Hf<sub>2</sub>Si (I4/mcm), Hf–Si vacancy pair | RPBE (remark: not checked against measurements) | binding energy (positive if they attract) (Si vacancy and Hf vacancy): 0.50 eV
adsorbed SiH<sub>2</sub>Cl<sub>2</sub> on unpassivated Si(100) with a p(2×2) buckled-dimer reconstruction, coverage 0.85 per nm², reacted: split into SiH2Cl (on Si) and Cl (on Si), 1 Si-Cl bond opened | ωB97M-V//r²SCAN+rVV10 (remark: the same calculation in r2SCAN+rVV10 missed its lab check; other products may be lower) | reactive adsorption energy from the gas (negative if exothermic): -2.51 eV
Si-precovered Mo(110) (14.3 Si per nm²) with adsorbed SiCl<sub>2</sub>, surface cell area 1.12 nm² | optB88-vdW//rev-vdW-DF2 (remark: the same calculation in rev-vdW-DF2 missed its lab check on clean surfaces; the surface itself rearranges; the layer rearranges into a higher form than its reference, and a lower one may exist) | adsorption energy (negative if bound): -1.93 eV | change in adsorption energy from the clean surface (positive if weaker): 1.05 eV
the gas-phase dissociative electron attachment e⁻ + SiEt2Cl → SiEtCl + C2H5⁻ | CCSD(T)//ωB97X-D3(BJ) (remark: not checked against measurements) | thermochemical threshold energy at 0 K: 2.44 eV
gaseous GeOBr⁺, singlet, rearranged, cation of: bromooxogermanium | ωB97X-D3(BJ) | Ge-O distance: 1.762 Å | Ge-Br distance: 2.553 Å | Br-Ge-O angle: 47 degrees
N<sub>2</sub>H<sub>4</sub>* → 2 NH<sub>2</sub>* on acac-precovered Ru(0001) (1.9 acac/nm²), 1.59 nm² cell, acac: acetylacetonate | rev-vdW-DF2 | N-N distance in the transition state (breaking bond): 2.08 Å | magnitude of the transition state's imaginary frequency (rigid slab): 259 cm-1 | net Bader charge on the adsorbate in the transition state: -0.07 e | zero-point correction to the forward barrier: -0.14 eV
bromellite (BeO), Ni<sub>i</sub> | DD-RSH-CAM (remark: a lower state may be missing; a further charge may be stable; this method missed its lab check) | lowest stable charge: -2 e
2H-MoS<sub>2</sub> (P6<sub>3</sub>/mmc), Ta<sub>i</sub> | hybrid DFT (HSE06) (remark: a lower state may be missing; this method missed its lab check on levels) | zero phonon line (hole capture at charge +1): 1.04 eV | relaxation energy (hole capture at charge +1): 0.11 eV | mean phonon energy (hole capture at charge +1): 30 meV | lower bound on the Huang Rhys factor (hole capture at charge +1): 3.5 | classical barrier to nonradiative capture (hole capture at charge +1): 2.05 eV | emission peak if radiative (hole capture at charge +1): 0.94 eV
gaseous Ta(NtBu)(NH2)2⁻, anion of: diamido(tert-butylimido)tantalum | ωB97M-V//ωB97X-D3(BJ) | ground-state spin multiplicity: 1
amorphous hydrogenated silicon carbide (a-SiC:H) containing 42 at.% hydrogen (Si<sub>40</sub>C<sub>44</sub>H<sub>60</sub> model), reaction Si-H + HF → Si-F + H2 of one molecule with one Si-H bond, attack at Si bearing 2 H and 2 C, leaving H attached to 1 Si, one 1.49 Å bond chosen as representative | r²SCAN on r²SCAN+rVV10 geometries (remark: not checked against measurements; the glass is a bond-switching model) | energy of the molecule beside the bond before it reacts (relative to the free gas and the empty glass): -0.27 eV
amorphous InGaZnO_x (In/Ga/Zn molar ratio 1/1/2), O atom (bonded to 2 Ga and 1 Zn; 3.11 Å from the defect) at an O vacancy (charge 0; the missing O was bonded to 1 In and 2 Ga; nearest metals Ga at 1.5 Å, Ga at 1.6 Å, In at 2.3 Å, Zn at 3.1 Å and Ga at 3.4 Å) | LAK on r²SCAN geometries (remark: such values missed their lab check; a learned potential made the glass) | quadrupole coupling C_Q of ¹⁷O: 3.55 MHz
the gas-phase dissociation BCl3(PH3)⁻ → BCl3⁻ + PH3 | ωB97M-V//ωB97X-D3(BJ) (remark: not checked against measurements) | dissociation energy at 0 K: 0.33 eV